Calculated properties

Task: estimate the binary-encounter-Bethe (BEB) theory on Hartree-Fock orbitals with an ωB97M-V threshold result for gaseous AlMe(NH2) (name: amido(methyl)aluminium) (remark: not checked against measurements).
Answer: total electron ionization cross section at 50 eV 8.86 Å², total electron ionization cross section at 70 eV 9.06 Å², total electron ionization cross section at 100 eV 8.57 Å², total electron ionization cross section at 200 eV 6.54 Å², total electron ionization cross section at 500 eV 3.73 Å² and total electron ionization cross section at 1000 eV 2.24 Å²

Task: estimate the r2SCAN meta-GGA result for the W_Hf defect in HfZrO4 (HZO) (space group No. 65) (remark: this charge state isn't settled).
Answer: Bader charge on W for defect charge state q = -2 1.96 e

Task: estimate the r2SCAN-D4//ωB97X-D3(BJ) result for the gas-phase dissociation ZnMe(NC4H8) → ZnMe + NC4H8 (ligand: pyrrolidino) (remark: not checked against measurements).
Answer: BDE at 0 K 2.69 eV

Task: estimate the optB88-vdW//rev-vdW-DF2 result for the bond scission of adsorbed CF3C(O)2CC(CF3)O that gives CF3C(O)CC(CF3)O* and O* on rhodium (211) (remark: not checked against measurements).
Answer: ΔrE for separately adsorbed species -0.60 eV

Task: estimate the rev-vdW-DF2 result for the CH3I adsorbate on the Co/Si-terminated CoSi(100) facet (remark: this method missed its lab check).
Answer: adsorption energy E_ads (negative = bound) -1.03 eV and E_f [CH4(g)/HI(g)/H2(g) reference] -0.37 eV

Q: What does transition-state theory on RPBE with r2SCAN+rVV10's prefactor give for a single ruthenium adatom on Cu(100) whose surface layer is a quarter Mg (remark: not checked against measurements; the adatom is metastable, as it's lower once it enters or rearranges the surface; the added element's arrangement is assumed; the prefactor is assumed, and may be tenfold off; only a scale, as the barrier is under 3 kT)?
A: The single-path rate of place exchange between adatom and surface atom at 25 °C is 1e+12 s⁻¹, the single-path rate of place exchange between adatom and surface atom at 100 °C is 1.4e+12 s⁻¹, the single-path rate of place exchange between adatom and surface atom at 250 °C is 2e+12 s⁻¹ and the single-path rate of place exchange between adatom and surface atom at 400 °C is 2.4e+12 s⁻¹.

Task: estimate the r2SCAN meta-GGA result for a Zn atom (neighbours O at 1.89, 1.92, 2.05 and 2.08 Å; nearest metal In at 2.92 Å; 2.36 Å from the defect) at interstitial H (charge +1; as a hydroxyl; nearest metals Zn at 2.4 Å, In at 2.5 Å, In at 2.7 Å, In at 2.7 Å and Zn at 3.6 Å) in low-density a-InGaZnO4 model with ρ = 5.24 g·cm⁻³ (remark: not checked against measurements; a learned potential made the glass; without the cell's charged background, about 0.2 eV higher per unit of positive charge; with the core hole its sign may differ).
Answer: ΔEB(Zn 1s, initial state) with respect to the pristine-film Zn average 0.03 eV and change in the atom's initial-state Zn 1s binding energy on introducing the defect 0.60 eV

Q: What does HISS give for one N atom replacing one O atom in amorphous In-Zn oxide (In:Zn atomic ratio 2:1) (O site, d(In–O) = 2.09, 2.09, 2.12 Å in the defect-free cell) (remark: a learned potential made the glass; not checked against measurements, and a related check on crystals missed; a single hole may be bound too weakly; one site in one model)?
A: The (+1/0) defect level below the bottom of the conduction band is 0.27 eV and the (+1/0) defect level above the top of the valence band is 2.48 eV.

Task: estimate the r2SCAN+rVV10 result for tetrakis(dimethylamido)hafnium adsorbed on a full inhibitor layer of dichlorodimethylsilane (bound by SiMe2Cl2 + H* → SiC2H6Cl* + HCl; 2.6 per nm²), less one molecule per cell, on a-Si3N4 with 4.3 NH2/nm² and 4.3 NH/nm² (slab cell with a surface area of 1.16 nm²) (remark: one patch of a glass that a learned potential made; the slab has a lower form).
Answer: d_min(N_molecule–H_surface) 2.31 Å, height of the precursor Hf atom above the topmost heavy atom of the undisturbed layer 2.0 Å and Bader charge of the adsorbate 0.01 e

Task: estimate the ωB97M-V/SMD//B3LYP-D4 result for HF attack on a Sn(OH)2F-OSn(OH)3 cluster representing SnO2 with Sn–O bond rupture in aqueous medium (3 additional explicit H₂O, etchant at 1 mol L⁻¹, path starting with binding of the new group at the metal center) (remark: this method missed its lab check; no saddle was found, so a constrained structure stands in for it; includes the metal's uptake of water; the metal may hold too few waters; forms with a further bridge, which can be much lower, were left out).
Answer: ΔE_elec of the Sn–O bond-breaking transition state TS2 vs. separated reactants -143.0 kJ mol⁻¹

Task: estimate the r2SCAN+rVV10 result for the reaction BH3(g) → BH2* + H* (dissociative adsorption; BH2 goes to the Ge atom and H to the Si atom) at the two atoms of one dimer (bare Si and bare Ge) on clean (001) surface of silicon with 2×1 periodicity (lateral cell area of 2.36 nm²) (remark: this method missed its lab check on barriers).
Answer: Ea from the adsorbed state 0.11 eV and apparent activation energy (TS relative to the separated reactants) -1.74 eV

Q: What does scalar-relativistic CCSD(T) give for an isolated He⁰–La⁰ atom pair (pair energy minus the sum of the isolated-atom energies, lowest state found) (remark: not checked against measurements)?
A: The E_int at R = 1.4 Å is 7.298 eV, the E_int at R = 1.5 Å is 5.062 eV, the E_int at R = 1.6 Å is 3.485 eV, the E_int at R = 1.8 Å is 1.644 eV, the E_int at R = 2 Å is 0.815 eV and the E_int at R = 2.2 Å is 0.463 eV.

Task: estimate the HSE06 on r2SCAN geometries result for an O atom (bonded to 1 Ga and 2 Zn; 2.60 Å from the defect) at an O vacancy holding two H (charge 0; as two H on metals; the missing O was bonded to 2 In and 2 Zn; nearest metals Zn at 1.8 Å, In at 2.2 Å, In at 2.4 Å, Zn at 3.0 Å and Ga at 3.4 Å) in In-Ga-Zn oxide (amorphous, 1:1:2 metal atomic ratio) (remark: such values missed their lab check; a learned potential made the glass; the sign means little, as η is near 1).
Answer: C_Q (e²qQ/h) of ¹⁷O 3.63 MHz

Q: What does HISS give for a vanadium substitutional on hafnium in monoclinic hafnium oxide (net magnetization 1 μB (q = +2), 0 μB (q = +1)) (remark: the same atoms are lower as another defect; such values missed their lab check)?
A: The classical (Franck-Condon) emission energy for radiative electron capture at charge +2 is 4.35 eV.

Q: What does ωB97M-V with measured sublimation enthalpies and rev-vdW-DF2's formation energy of the solid give for the reaction 7/3 AlH3(N(CH3)3)(g) + 1/3 [CuI]3(g) → CuAl2(s) + 1/3 AlI3(g) + 7/3 N(CH3)3(g) + 7/2 H2(g) (remark: this method missed its lab check)?
A: The ΔrH(298 K) is -0.72 eV.

Task: estimate the r2SCAN meta-GGA result for Si3Ge (P-4m2) with B on 0.694% of the Si sites (2.5×10²⁰ cm⁻³) (ordered alloy, periodic array of neutral dopants, site beside 4 Si, at the undoped r2SCAN lattice, site symmetry -42m, no spin-orbit coupling) (remark: not checked against measurements; another form is close in energy, and other methods may prefer it).
Answer: Ω_cell × rms hole–dopant matrix element Mkk′ for k and k′ 0.40 Å⁻¹ apart at 0.08 eV from the band edge 86 eV Å³

Q: What does r2SCAN+rVV10 give for ZrCp(NMe2)3 adsorbed on Si(100)-(2×1), with one NH2 and one H on each dimer, and every NH2 on the same side of the row (non-dissociative adsorption, θ = 0.85 nm⁻²)?
A: The net Bader charge of the adsorbate is 0.01 e and the change in vacuum level on adsorption is -0.40 eV.

Task: estimate the r2SCAN + Landauer transport result for the bcc Mo(110) / 3 atomic planes of Ta-terminated rock-salt TaN(111) / bcc W(110) junction (films in order from the bottom, supercell of 6/5/6 surface cells, strained ≤ 1.1% to match, close-packed rows of each film at 19° then 19° to those of the film below) (remark: this method missed its lab check on sharp joins of pure metals; an idealized interface).
Answer: RA 2.10 fΩ m², average reflection probability R for electrons incident from the lower Mo side 72.8 %, mean electron reflection probability for incidence from the upper W 61.3 % and G/A (Landauer) 0.3195 ×10¹⁵ S/m²

Task: estimate the DLPNO-CCSD(T)/CBS//B3LYP-D4 plus ωB97M-V/SMD solvation result for the aqueous reaction H3PO4 + [Si(OH)3(OGa(OH)3)]⁻ → [P(O)(OH)2(OGa(OH)3)]⁻ + Si(OH)4 (un-ionized molecules at 1 M in pure water, without explicit solvation) (remark: checked against only a few measurements).
Answer: G(products) − G(reactants) at 25 °C -35.7 kJ mol⁻¹

Task: estimate the rev-vdW-DF2 result for the SiH3I adsorbate on the Ni/Si-terminated NiSi(111) facet (remark: this method missed its lab check).
Answer: adsorption energy E_ads (negative = bound) -0.54 eV and E_f [SiH4(g)/HI(g)/H2(g) reference] -1.19 eV

Q: What does r2SCAN+rVV10 give for a C atom (in C6H16HfN2; bonded to 3 H and C; one of 2 alike) of the adsorbed product of the step O-H* + O-Hf(NEtMe)3* → (O)2Hf(NEtMe)2* + HNEtMe (earlier: Hf(NEtMe)4 binds at O-H and loses NEtMe as HNEtMe) on a-SiO2 (4.1 OH/nm²) (coverage 0.69 × 10¹⁴ cm⁻²) (remark: one small patch, and a learned potential made the glass; the surface is metastable, as it has a lower form; the product may have lower forms)?
A: The bond length d(C-H) is 1.09 Å, the C–C bond length is 1.52 Å and the height relative to the topmost heavy atom of the surface before adsorption is 0.7 Å.

Q: What does r2SCAN meta-GGA give for the H_i–F_i complex in monoclinic zirconia (space group No. 14) (charge +1, C1 symmetry, local vibrational mode: the highest of 2, mainly a stretch of O-H) (remark: the neighbours' giving way would lower it by roughly 2%)?
A: The anharmonic fundamental frequency in the independent-mode approximation is 3388 cm⁻¹, the anharmonic wavenumber of the first overtone is 6575 cm⁻¹, the anharmonic fundamental wavenumber with deuterium substituted for hydrogen is 2504 cm⁻¹, the anharmonic H/D frequency ratio is 1.353 and the anharmonic frequency shift relative to the harmonic value is -5.4 %.

Task: estimate the RPBE result for the Ru_Ti defect in TiN (titanium nitride) (remark: not checked against measurements).
Answer: Ω_rel 0.8 Å³, rate of change of formation energy with (001) in-plane biaxial tensile strain -19 meV/% and formation energy change per unit tensile strain under [100] uniaxial stress -8 meV/%

Task: estimate the RPA+rSE@PBEsol//r2SCAN+rVV10 result for InMe3 adsorbed on hydroxylated α-Al2O3(0001), with 15.3 bridging OH per nm² (coverage 0.73 per nm², intact) (remark: not checked against measurements).
Answer: adsorption energy (negative if bound) -1.18 eV

Task: estimate the HSE06 on r2SCAN geometries result for an In atom (neighbours O at 2.07, 2.09, 2.14, 2.25 and 2.29 Å; nearest metal Ga at 3.02 Å; 5.42 Å from the defect) at an O vacancy (charge +1; the missing O was bonded to 2 In, 1 Ga and 1 Zn; nearest metals Ga at 1.8 Å, Zn at 1.9 Å, In at 2.7 Å, In at 2.7 Å and Zn at 3.3 Å) in In-Ga-Zn oxide (amorphous, 2:1:2 metal atomic ratio) (remark: not checked against measurements; a learned potential made the glass; this method's Ga and In couplings were 30 to 70% too small in two measured radicals; the isotropic part lacks core polarization; this form is never the stable one in HSE06).
Answer: a_iso(¹¹⁵In) 33.1 MHz, weakest principal hyperfine coupling to the indium-115 nucleus 32.5 MHz, second-strongest principal hyperfine coupling to the indium-115 nucleus 33.0 MHz and largest-magnitude principal value of the ¹¹⁵In hyperfine tensor 34.0 MHz

Task: estimate the r2SCAN on HSE06 geometries result for the V_Ga defect in GaAs (gallium arsenide) (charge 0, spin 3/2, about C3v symmetry, nucleus: As with 3 Ga at 2.45 to 2.46 Å, 3.85 Å from the atom with the most spin, mean of 3 alike) (remark: rough, as it's sensitive to the k-mesh).
Answer: quadrupole coupling constant e²qQ/h of ⁷⁵As 38.4 MHz

Q: What does r2SCAN+rVV10 give for tetrakis(dimethylamido)titanium adsorbed on bare Ru(0001) (1.01 nm² cell) (remark: crowded by its periodic images)?
A: The μ_cell(after adsorption) − μ_cell(before adsorption), positive for the positive end outward is 1.06 e Å, the Δφ on adsorption is -1.94 eV, the zero-point energy correction to the adsorption energy is 0.04 eV and the harmonic ΔS of adsorption at 250 °C and 1 bar is -303 J/(mol K).

Task: estimate the ωB97M-V//ωB97X-D3(BJ) result for the gas-phase protolysis SiH2Cl2 + (CH3)3CNH2 → SiH2ClNHC(CH3)3 + HCl.
Answer: Eckart tunneling coefficient of the highest-lying transition state at 100 °C 1, Eckart tunneling coefficient of the highest-lying transition state at 200 °C 1, Eckart tunneling coefficient of the highest-lying transition state at 300 °C 1 and Eckart tunneling coefficient of the highest-lying transition state at 400 °C 1

Q: What does rev-vdW-DF2 give for an adlayer of CH3O on Mo/N-terminated β-Mo2N(001) (1.08 nm² cell)?
A: The work function at a coverage of 0.9 per nm² is 4.07 eV, the mean net charge per adsorbate from Bader analysis, coverage 0.9 per nm² is -0.55 e, the work function at a coverage of 2.8 per nm² is 3.61 eV, the mean net charge per adsorbate from Bader analysis, coverage 2.8 per nm² is -0.61 e, the work function at a coverage of 4.6 per nm² is 3.37 eV and the mean net charge per adsorbate from Bader analysis, coverage 4.6 per nm² is -0.62 e.

Task: estimate the r2SCAN-D4//ωB97X-D3(BJ) result for gaseous PO (name: phosphorus monoxide) (remark: not checked against measurements).
Answer: vertical IP 8.67 eV, adiabatic ionisation energy 8.61 eV, vertical electron affinity 1.19 eV, AEA 1.31 eV and VDE (anion) 1.38 eV

Q: What does DFT-LDA give for monoclinic (P21/c) HfO2 with La on 9.38% of the cation sites and P on 9.38% of the cation sites (stress-free, one quasi-random Hf26La3P3O64 cell)?
A: The mean static relative permittivity at constant strain is 18.7, the lowest principal static dielectric constant at constant strain is 16.3, the intermediate principal static dielectric constant at constant strain is 18.8 and the ε_max^S (static, largest principal value) is 20.9.

Q: What does DFT (PBEsol) give for interstitial-C-containing asymmetric Σ27 GB in bcc Mo, planes (1 -4 1)/(-11 -4 5), misorientation angle 35.4° (site 2 of 67, sorted from most to least stable with an ML potential, 0.79 solute atoms nm⁻²) (remark: not checked against measurements; the solute changed the boundary's structure)?
A: The segregation energy E_seg, referenced to the lowest-energy site in bulk Mo (negative means segregation is favorable) is -2.63 eV.